Computed values

Calculations on a cubic TiN(100)/wurtz-stannite Cu2CdSiS4(010) stack with r2SCAN+rVV10 with HSE06 band edges (remark: this method failed a lab check: a barrier's change between two metals on one substrate) yield a φ_Bn of 0.355 eV and a φ_Bp of 2.00 eV.
With r2SCAN+rVV10 with HSE06 band edges, we obtain for a fcc Cu(110)/orthorhombic InSbS3(001) stack (remark: this method failed a lab check: a barrier's change between two metals on one substrate) a φ_Bn of 0.521 eV and a φ_Bp of 1.63 eV.
Calculations on a hexagonal Nb3S4(11-20)/hexagonal ScAl3C3(10-10) stack with r2SCAN+rVV10 with HSE06 band edges (remark: this method failed a lab check: a barrier's change between two metals on one substrate) yield a φ_Bn of 0.149 eV and a φ_Bp of 0.581 eV.
Experiment gives Pb on GaAs a Schottky barrier for electrons of 0.91 eV (300 K, n-type; average where reported values spread) and a Schottky barrier for holes of 0.52 eV (single crystal, (100) face, p-type, I-V). Calculations on Pb on GaAs(110) with r2SCAN with HSE06 band edges (remark: this method failed a lab check: a barrier's change between two contacts on one III–V crystal; this method failed a lab check: a barrier's change between two nitrides or other such compounds on Si or Ge) yield a φ_Bn of 0.823 eV and a φ_Bp of 0.402 eV.
With r2SCAN+rVV10 with HSE06 band edges, we obtain for a Pd(001)/MgO(001) stack a φ_Bn of 3.96 eV.
Calculations on I4/mcm W2B(101) on Fm-3m NaI(100) with r2SCAN+rVV10 with HSE06 band edges (remark: this method failed a lab check: a barrier's change between two metals on one substrate) yield a φ_Bn of 1.33 eV and a φ_Bp of 3.14 eV.
Calculations on P-3m1 PdTe2(0001) on Fm-3m Cs2TeCl6(111) with r2SCAN+rVV10 with HSE06 band edges (remark: this method failed a lab check: a barrier's change between two metals on one substrate) yield a φ_Bn of 1.37 eV and a φ_Bp of 1.82 eV.
With r2SCAN+rVV10 with HSE06 band edges, we obtain for a cubic CoSi(100)/cubic SrTiO3(100) stack (remark: this method failed a lab check: a barrier's change between two metals on one substrate) a φ_Bn of 0.437 eV and a φ_Bp of 2.90 eV.
Calculations on Pm-3m CuAu3(100) on P4mm BaTiO3(100), fit 3 with r2SCAN+rVV10 with HSE06 band edges (remark: this method failed a lab check: a barrier's change between two metals on one substrate) yield a φ_Bn of 0.120 eV and a φ_Bp of 3.16 eV.
Calculations on the Au(110)/SnSe monolayer junction with r2SCAN+rVV10 with HSE06 band edges (remark: this method failed a lab check: a barrier's change between two contacts, against spectra) yield a φ_Bn of 0.776 eV and a φ_Bp of 0.769 eV.
Calculations on a tetragonal Ti5Si4(001)/orthorhombic RuSb2(101) stack with r2SCAN+rVV10 with HSE06 band edges (remark: this method failed a lab check: a barrier's change between two metals on one substrate) yield a φ_Bn of 0.520 eV and a φ_Bp of 0.00123 eV.
With r2SCAN+rVV10 with HSE06 band edges, we obtain for a rhombohedral Bi(01-12)/tetragonal BaHfN2(001) stack (remark: this method failed a lab check: a barrier's change between two metals on one substrate) a φ_Bn of 1.78 eV and a φ_Bp of 0.363 eV.
Measurements on Co on ZnSe find a Schottky barrier for electrons of 1.72 eV. Calculations on Co on top of ZnSe(110) with r2SCAN with HSE06 band edges (remark: this method failed a lab check: a barrier's change between two contacts on one III–V crystal; this method failed a lab check: a barrier's change between two nitrides or other such compounds on Si or Ge) yield a φ_Bn of 0.838 eV and a φ_Bp of 1.45 eV.
With r2SCAN+rVV10 with HSE06 band edges, we obtain for a tetragonal NbPd3(001)/tetragonal Si3Ge(110) [diamond structure (100)] stack (remark: this method failed a lab check: a barrier's change between two metals on one substrate) a φ_Bn of 0.511 eV and a φ_Bp of 0.314 eV.
With r2SCAN+rVV10 with HSE06 band edges, we obtain for Zn(0001) on SrMoO4(001) (scheelite structure) a φ_Bn of 0.910 eV.
With r2SCAN+rVV10 with HSE06 band edges, we obtain for a cubic TiRu(100)/4H SiC(10-10) stack (remark: this method failed a lab check: a barrier's change between two metals on one substrate) a φ_Bn of 1.55 eV and a φ_Bp of 1.59 eV.